DFT results

N diffusion along the Σ7 (0001) twist grain boundary in hcp Ru by r²SCAN (remark: this method missed its lab check) → energy of N in the substitutional position above its ground-state configuration there 1.65 eV, excess energy of N on an interstitial site over the most favorable N configuration there 0.00 eV